Simulation summary

Task: estimate the r2SCAN result for B at the Σ3 (111)[1-10] symmetric tilt grain boundary in fcc Rh (substituting for Rh 3.0 Å from the boundary plane, one solute atom per 0.75 nm²) (remark: this method missed its lab check; the solute relaxes over 1 Å off that site).
Answer: ΔE_seg from a bulk Rh interstitial site (negative = attractive) 1.12 eV

Q: What does r2SCAN give for oxygen segregated at the Rh(111)∥TiN(001) coincidence interface (lowest-energy interstitial position, area per solute 1.00 nm², commensurate at 16:11 surface cells, twist angle of 4.3°, in-plane strains of 2.4% and -0.8% in TiN) (remark: not checked against measurements; an idealized interface, with no sites tried inside the TiN)?
A: The ΔE_seg from a bulk Rh interstitial site (negative = attractive) is -1.87 eV.